[LDA] MgMn2Cl6 (C2/m) (remark: not the ground state): computed bandgap = 1.84 eV